{"formula": "CdCl2", "case": "Sb-for-Cd substitution (Sb_Cd) in a sheet, 14.3% Sb substitution", "xc": "r²SCAN", "net spin moment of the cell [μB]": 1, "largest spin moment on one atom [μB]": 0.378}
{"formula": "Sr2MgReO6", "sg": "Fm-3m", "case": "neutral Mg vacancy, 40-atom cell", "xc": "HSE", "remark": "doubtful", "net spin moment of the cell [μB]": 2, "largest spin moment on one atom [μB]": 0.261}
{"formula": "ScAlO3", "sg": "R3c", "case": "Sn-for-Al substitution (Sn_Al), site fraction 1/8", "xc": "GGA-PBE", "net spin moment of the cell [μB]": 1, "largest spin moment on one atom [μB]": 0.607}
{"formula": "Hf3TiO8", "sg": "Fmm2", "case": "La substituting for Hf (4-fold site), 1 in 6", "xc": "r²SCAN", "net spin moment of the cell [μB]": 1, "largest spin moment on one atom [μB]": 0.139}
{"formula": "Na6PbO5", "sg": "I4mm", "case": "Cd-for-Na substitution (Cd_Na) (4-fold site), 16.7% Cd substitution", "xc": "WC", "remark": "doubtful", "net spin moment of the cell [μB]": 0.299, "largest spin moment on one atom [μB]": 0.052}
{"formula": "wurtzite LiI", "case": "Se-for-I substitution (Se_I), site fraction 1/18", "xc": "GGA-PBE", "net spin moment of the cell [μB]": 1, "largest spin moment on one atom [μB]": 0.439}
{"formula": "YAlO3", "sg": "R-3c", "case": "Zn-for-Al substitution (Zn_Al), site fraction 1/8", "xc": "GGA-PBE", "net spin moment of the cell [μB]": 0.999, "largest spin moment on one atom [μB]": 0.112}
{"formula": "PdF2-type MgF2", "case": "Cu-for-Mg substitution (Cu_Mg), 25% Cu substitution", "xc": "r²SCAN", "net spin moment of the cell [μB]": 1, "largest spin moment on one atom [μB]": 0.785}
{"formula": "WO3", "sg": "Pmmn", "case": "Nb-for-W substitution (Nb_W), biaxial ε∥ = -1% on (100), doping level 1/8", "xc": "DFT-LDA", "remark": "doubtful", "net spin moment of the cell [μB]": 0.004, "largest spin moment on one atom [μB]": 0.002}
{"formula": "Al3As2Sb", "sg": "P3m1", "case": "neutral Sb vacancy (site 2 of 2), 36-atom cell", "xc": "RPBE+D3", "remark": "doubtful: the moment doesn't fit the electron count, so bands are partly filled on this k-mesh", "net spin moment of the cell [μB]": 0.868, "largest spin moment on one atom [μB]": 0.063}
{"formula": "GeSi5N8", "sg": "I-4", "case": "neutral Si vacancy (site 2 of 2), 28-atom cell", "xc": "PBEsol+D3", "net spin moment of the cell [μB]": 4, "largest spin moment on one atom [μB]": 0.524}
{"formula": "Zr3Si3N8", "sg": "R3", "case": "neutral N vacancy (V_N) (next to 1 Si), supercell of 28 atoms", "xc": "GGA-PBE", "net spin moment of the cell [μB]": 1, "largest spin moment on one atom [μB]": 0.311}
{"formula": "Bi2O2Se", "sg": "I4/mmm", "case": "Sb-for-Se substitution (Sb_Se), site fraction 1/5", "xc": "PW91", "remark": "doubtful", "net spin moment of the cell [μB]": 0.991, "largest spin moment on one atom [μB]": 0.234}
{"formula": "ScGa2AlO6", "sg": "R3", "case": "Sn-for-Ga substitution (Sn_Ga) (site 2 of 2), site fraction 1/8", "xc": "PW91", "remark": "doubtful", "net spin moment of the cell [μB]": 0.493, "largest spin moment on one atom [μB]": 0.134}
{"formula": "GeSi2N4", "sg": "P2_1/m", "case": "neutral Si vacancy (V_Si) (site 1 of 2), supercell of 28 atoms", "xc": "GGA-PBE", "net spin moment of the cell [μB]": 4}
{"formula": "InGa3TeSe3", "sg": "P3m1", "case": "P substituting for Te, under -0.75% of biaxial strain in the (0001) plane (on the ordered crystal's own axes), 1 in 4", "xc": "DFT-LDA", "remark": "doubtful", "net spin moment of the cell [μB]": 0.000, "largest spin moment on one atom [μB]": 0.000}
{"formula": "FeOCl", "sg": "P2/c", "case": "S substituting for Cl, 1 in 12", "xc": "LDA+U", "net spin moment of the cell [μB]": 1, "largest spin moment on one atom [μB]": 4.010}
{"formula": "HfSnO4", "sg": "Cmmm", "case": "neutral Sn vacancy (V_Sn), biaxially strained by +3% in the (001) plane (tetragonal {001}), cell of 24 atoms", "xc": "GGA-PBE", "net spin moment of the cell [μB]": 3.998, "largest spin moment on one atom [μB]": 0.752}
{"formula": "ScGa2AlN4", "sg": "P3m1", "case": "neutral Al vacancy (V_Al), supercell of 32 atoms", "xc": "revPBE", "remark": "doubtful: the moment doesn't fit the electron count, so bands are partly filled on this k-mesh", "net spin moment of the cell [μB]": 2.8, "largest spin moment on one atom [μB]": 0.509}
{"formula": "CaCl2-type GeO2", "sg": "Pnnm", "case": "N-for-O substitution (N_O), biaxial ε∥ = -1% on (100), doping level 1/16", "xc": "PBEsol+D3(BJ)", "net spin moment of the cell [μB]": 0.999, "largest spin moment on one atom [μB]": 0.557}
{"formula": "NbVO5", "sg": "Cc", "case": "neutral Cu at an interstitial site (Cu_i), supercell of 28 atoms", "xc": "r²SCAN", "net spin moment of the cell [μB]": 1, "largest spin moment on one atom [μB]": 0.612}
{"formula": "SnGe3O8", "sg": "Immm", "case": "neutral Ge vacancy (V_Ge) (site 2 of 2), supercell of 36 atoms", "xc": "DFT-LDA", "remark": "doubtful: the moment doesn't fit the electron count, so bands are partly filled on this k-mesh", "net spin moment of the cell [μB]": 3.894, "largest spin moment on one atom [μB]": 0.526}
{"formula": "Ga5InN6", "sg": "P3m1", "case": "neutral N vacancy (V_N) (site 2 of 6), supercell of 48 atoms", "xc": "r²SCAN", "remark": "doubtful", "net spin moment of the cell [μB]": 0.375, "largest spin moment on one atom [μB]": 0.020}
{"formula": "In5AlN6", "sg": "P3m1", "case": "neutral In vacancy (V_In) (site 2 of 5), supercell of 36 atoms", "xc": "GGA-PBEsol", "net spin moment of the cell [μB]": 3}